At the HSE06 level, the (10-10) surface of BaSrTe2 (R-3m) (8.3 Å film) shows an ionization energy of 4.3 eV.
At the TASK level, a sheet of Hf2SnSe6 (P-31m) (2 layers) shows an ionization energy of 6.2 eV.
According to r2SCAN, the (010) surface of SnGeBi2Se5 (Cm) (8.7 Å film) has an ionization energy of 4.8 eV.
According to HISS+SOC, the (110) surface plane of monoclinic LiBaGaP2 (C2/m, #12) (slab thickness = 7.6 Å) has an ionization energy of 4.6 eV.
At the r2SCAN level, the (101) surface plane of tetragonal Rb2OsO4 (I-42m, #121) (slab thickness = 10.2 Å) shows an ionization energy of 4.6 eV.
According to r2SCAN, the (100) surface plane of tetragonal BaCaAsF (P4/nmm, #129) (slab thickness = 9.4 Å) has an ionization energy of 3.0 eV.
According to HISS, the (110) surface plane of orthorhombic In3NP2 (Cmc2_1, #36) (slab thickness = 3.8 Å) has an ionization energy of 6.4 eV.
According to r2SCAN, the (110) surface plane of tetragonal CaMoO4 (I4_1/amd, #141) (slab thickness = 10.4 Å) has an ionization energy of 8.0 eV.
At the LDA level, the (11-20) surface plane of rhombohedral CdHg3S2Te2 (R3m, #160) (slab thickness = 8.7 Å) shows an ionization energy of 5.4 eV.
According to optB86b-vdW, a 2D slab of monoclinic HfS2Cl2 (C2/m, #12) (2-layer stack) has an ionization energy of 6.2 eV.
At the TASK level, the (010) surface plane of orthorhombic Tl3Cd2I7 (Pbam, #55) (slab thickness = 22.1 Å) shows an ionization energy of 6.0 eV.
According to r2SCAN, the (110) surface of In2AlAs3 (C2221) (16.9 Å film) has an ionization energy of 4.9 eV.